First-principles data

bare W(110) surface, surface W atom (bonded to H and 10 W; level with the adsorbate-free surface's top heavy atom) beside reacted B2H6 (split into BH3 (on W), BH2 (on W) and H (on W)), θ = 0.88 nm⁻² | PBEsol ΔSCF on r2SCAN+rVV10 geometries (remark: its lab check passed, but had no case like this; other products may be lower) | W 4f7/2 binding energy (referenced to the Fermi level, calibrated to one measured line) 31.19 eV | XPS chemical shift of W 4f7/2 from the substrate component -0.20 eV